Calculated properties

[vdW-DF2] rhombohedral mercuric cyanamide (HgCN₂) (R3̄m) (remark: without LO-TO splitting): highest zone-center phonon = 1852 cm-1